| crystal | space group | method | superconducting temperature by anisotropic Eliashberg theory in r2SCAN [K] |
|---|---|---|---|
| hexagonal GaZnNi | P63/mmc, No. 194 | anisotropic Eliashberg theory in r2SCAN | 0.0 |
| orthorhombic GaCo3Zr3 | Cmcm, No. 63 | anisotropic Eliashberg theory in r2SCAN | 1.1 |